First-principles data

r²SCAN on r²SCAN+rVV10 geometries run on Ru(0001)-(2×2) with 0.25 ML of O in hcp sites, surface Ru atom (bonded to H, O and 9 Ru, and to C of the adsorbate; 1.0 Å below the adsorbate-free surface's top heavy atom) beside the adsorbed product of the step Pt(MeCp)Me3 → C9H15Pt* + H* (Pt(MeCp)Me3 dissociates at a C-H bond of the ring's methyl), areal coverage of 0.99 per square nanometer (remark: the product may have lower forms) finished: Bader charge of Ru (ground state) = 0.35 e, Bader charge of Ru (with the core hole, counting its charge) = 0.02 e